Calculated properties

According to PET-OMAD-S+D3(BJ) (machine-learned potential), K2MgI4 (No. 65) has a lowest optical phonon frequency at Γ (imaginary shown as negative) of 40.67 cm-1.

At the rigid-ion Morse (force field) level, Ca2Ti2SnO8 (No. 12) shows a lowest optical phonon frequency at Γ (imaginary shown as negative) of 117.6 cm-1.